DFT results

[rev-vdW-DF2] ordered Sn0.25Ge0.75Se0.5Te0.5 [Pm, no. 6], [010], [001] shear strain component = +6.75%: elastic strain energy = 4.004 meV per atom, τ = 0.569 GPa
[r2SCAN+D3(BJ)] C12H8O4S4 [C2221, no. 20], -2.4% biaxial strain parallel to (001): elastic strain energy = 3.245 meV per atom, average in-plane stress (tensile positive) = -2.256 GPa
[r2SCAN+D3(BJ)] C12H8AuN5O3 [C2, no. 5], -0.75% biaxial strain parallel to (001): elastic strain energy = 0.193 meV per atom, average in-plane stress (tensile positive) = -0.299 GPa
[PBEsol] MoO6Sr3 [P21/c, no. 14], +1% biaxial strain parallel to (100): elastic strain energy = 1.264 meV per atom, average in-plane stress (tensile positive) = 1.565 GPa